According to DFT (LDA), Sn2GeSi (P-3m1) has an electronic density of states near the Fermi level (within about 0.4 eV) of 0.255 states/eV per atom.
According to SevenNet-0 (machine-learned potential), monoclinic BiCaHfO₆Sr (Cm) (remark: doubtful: the cell and its end members may not have kept one structure) has a formation energy referenced to the C2/m phases of Ca₂HfBiO₆ and Sr₂HfBiO₆ of 3.822 meV per atom.
At the DFT-r2SCAN level, the monoclinic CoMnS₃(1 0 0) surface (P2₁/m) (thickness t = 11.3 Å) shows a total magnetic moment per atom of 0.80 μ_B/atom.
According to SevenNet-0 (machine-learned potential), monoclinic O₁₆Sn₇Ti (C2) has a V/N of 12.1 Å³ per atom.
At the HSEsol level, a Zr dopant on an Y site (3-fold site) in rhombohedral PTeY₂ (R3m) (sublattice concentration 1/14) shows an electronic density of states near the Fermi level (within about 0.4 eV) of 0.348 states/eV per atom.
At the DFT-r2SCAN level, rhombohedral AgMnSe₂ (R3m) (remark: not the ground state; without LO-TO splitting) shows a highest-frequency Γ mode without LO–TO splitting of 234 cm^-1.
At the AM05 level, a (100) film of YMn2GeSi (about 8 Å thick) shows a work function of 3.80 eV.
At the rigid-ion Morse (force field) level, the (11-20) surface of delafossite CuAlO2 (R-3m) (5.7 Å film) shows an E_surf of 1.36 J/m^2.
According to DFT-r2SCAN, Li substituting for Ag in AgCu6 (I4/mmm) (1 in 5) has a cell parameter a of 2.591 Å, a cell parameter along the c axis of 25.31 Å, an average distance from the dopant site to its 12 nearest neighbors of 2.649 Å and a ΔV_atom/V_atom of -1.468 %.
At the DFT-r2SCAN level, the tetragonal BiGaPd₂Ti₂(1 1 0) surface (I4̄2d) (thickness t = 4.3 Å) shows an IP of 4.24 eV.
According to TM, the (10-10) surface of Mg5Cu (P-62m) (18.4 Å film) has an electronic density of states near the Fermi level (within about 0.2 eV) of 0.390 states/eV per atom.
At the DFT-HSE06 level, Mg2Cd2S3Se (Cm) shows a calculated bandgap energy of 2.78 eV.
At the DFT-r2SCAN level, a Ge dopant on an Al site (2-fold site) in tetragonal Al₅Rh (I4/mcm) (sublattice concentration 1/20) shows an electronic density of states near the Fermi level (within about 0.4 eV) of 0.262 states/eV per atom.
According to r²SCAN+SOC, a neutral In-on-Cu antisite (site 2 of 2) in Cu6Zn6In (C2/m) (26-atom cell) has an electronic density of states near the Fermi level (within about 0.4 eV) of 0.202 states/eV per atom.
At the BLYP level, trigonal GeSnV (P3₂12) (remark: doubtful: it includes the strain energy of another functional's geometry) shows a formation energy referenced to the P6222 phases of VGe₂ and VSn₂ of 30.88 meV per atom.
At the MS1 level, a thin (0001)-oriented layer of AuCo₂Sc₄ (film thickness ~14 Å, plane indexed on the ordered lattice) shows a calculated bandgap energy of 0.00 eV.